Calculated properties

[DFT-PBEsol] La3IrNi2Sn3 (space group P-62m), (10-10) surface, 19.2 Å film: work function Φ = 2.77 eV
[r2SCAN+rVV10] MnCr2O8 (space group No. 147), two-dimensional crystal, 2 layers: cleavage energy Ecl = 0.31 J/m²